Computed values

Q: What does SOGGA11 give for BaSrAu4Al2Sn2 (Imma)?
A: The excess enthalpy over a mechanical mixture of P4/nmm BaAu2AlSn and P4/nmm SrAu2AlSn is -0.314 meV atom⁻¹.

Q: What does SOGGA11 give for Ba3SrAu8Al4Sn4 (I4mm)?
A: The excess enthalpy over a mechanical mixture of P4/nmm BaAu2AlSn and P4/nmm SrAu2AlSn is -0.114 meV atom⁻¹.